Calculated properties

Al1 O4 Ta1 in No. 109 | r²SCAN+rVV10 | magnetization M 0.00 Bohr magnetons per atom